Simulation summary

At the r²SCAN+rVV10 level, a surface Ni atom (bonded to 4 Si, and to C and Al of the adsorbate; 0.2 Å above the adsorbate-free surface's top heavy atom) beside reacted AlEt3 (split into C4H10Al (on Ni) and C2H5 (on Si)) on bare NiSi(010), in the setting Pnma, whose b is the shortest axis (coverage 0.89 per nm²) (remark: the thin slab distorts; the surface is metastable, as it has a lower form; other products may be lower) shows a minimum bond distance r<sub>min</sub>(Ni–Si) of 2.26 Å, a largest bond length d(Ni–Si) of 2.40 Å, a r(Ni_surf–C_ads) of 2.22 Å and a r(Ni_surf–Al_ads) of 2.32 Å.